Computed values

| Compound | Symmetry | System | Method | Remark | Result |
|---|---|---|---|---|---|
| C-type yttrium(III) oxide | - | copper-for-yttrium substitution (CuY), Y site, CN = 6 (O), d_avg = 2.28 Å, M = 1 μB (q = +1), 2 μB (q = 0), metastable at q = 0 | HISS | this method missed its lab check | charge-state transition level (+/0) referenced to the VBM 1.30 eV; charge-state transition level (+/0) under the CBM 5.12 eV |
| the reaction H2O* + F* → HF* + OH* on Ru(0001) precovered with 11.8 F per nm² | - | 1.02 nm² cell | rev-vdW-DF2 | not checked against measurements; an adsorbed state may be short-lived | surface reaction energy ΔE, each adsorbate in its own cell 0.42 eV |
| MgO | Fm-3m | Re on Mg's site, charge +2, 3 unpaired electrons, no free-carrier scattering, 1e20 defects/cm³ | HSE06 (partly with r2SCAN force constants) + T-matrix and Boltzmann transport | the same calculation in r2SCAN missed its lab check on dopants that give free carriers; leaves out scattering by the defect's spin or reorientation | average phonon-defect scattering rate at 2 THz due to the mass difference only 10 ns⁻¹; average phonon-defect scattering rate at 3 THz due to the mass difference only 430 ns⁻¹; average phonon-defect scattering rate at 4 THz due to the mass difference only 200 ns⁻¹; average phonon-defect scattering rate at 6 THz due to the mass difference only 47 ns⁻¹; average phonon-defect scattering rate at 8 THz due to the mass difference only 27 ns⁻¹; average phonon-defect scattering rate at 12 THz due to the mass difference only 22 ns⁻¹ |
| hydroxylated anatase TiO2(001) with 4.7 terminal OH/nm² | - | reaction O-H* + SiH3(NiPr2) → O-SiH3* + HNiPr2 (first ligand exchange), 1.28 nm² surface cell | r2SCAN+rVV10 | not checked against measurements | adsorption energy prior to reaction, negative for binding -0.90 eV; overall reaction energy, from separated reactants to separated products -0.78 eV; ΔE_rxn from the separated reactants to the adsorbed products, prior to desorption -1.20 eV; ΔE_des of the gaseous product 0.42 eV |
| aqueous cleavage of the Ge-Ge bond of GeH2(OH)-GeH3 (a cluster model of germanium) by HF with H3O⁺ | - | 3 additional explicit water molecules, 1 M preassociated etchant, direct pathway without adduct formation | ωB97M-V/C-PCM//B3LYP-D4 | this method missed its lab check; ωB97M-V's barriers for Ge and SiGe are far above those from measured etch rates | largest free energy barrier at 25 °C measured from the reactants or any preceding minimum 177.8 kJ/mol; log10 of the reaction rate per bond in 1/s from the Eyring equation at 25 °C with the preassociated etchant complex at 1 M -18.4 |
| hexagonal lanthanum(III) oxide | P-3m1 | nitrogen–nitrogen complex (NO–NO), charge +1, spin 1/2, on the O site with 6 La at a mean 2.73 Å and the O site with 4 La at a mean 2.39 Å, about Cs symmetry, nucleus: La with 6 O at 2.33 to 2.73 Å and 1 N at 2.91 Å, 2.91 Å from the atom with the most spin, mean of 2 alike | r2SCAN on HSE06 geometries | this charge is never the stable one | atomic spin population (Voronoi partitioning) 0.006 electrons |
| diffusion of the interstitial N along the coincidence interface of Si-terminated NiSi2(111) with Si-terminated 3C-SiC(111) | - | surface cell ratio 9:13, misorientation 13.9°, ε1 = 2.9% and ε2 = 2.9% in SiC | r²SCAN | this method missed its lab check; an idealized interface | defect segregation energy, E_seg, from the NiSi2 bulk to the boundary (negative for attraction) -1.96 eV |
| silicon | - | sodium–carbon complex (Na_i–C_Si), spin magnetic moments of 1 and 0 μB in charge states 0 and -1, respectively | DD-r2SCAN | one charge is never the lowest (negative U); the pair isn't bound at some charges; such barriers missed their lab check, and real ones can be far lower | classical barrier for electron capture at charge state 0 (configuration-coordinate diagram) 0.09 eV; E_b (Marcus), electron capture, q = 0 0.05 eV; hole capture barrier from Marcus theory (initial charge state -1) 0.46 eV |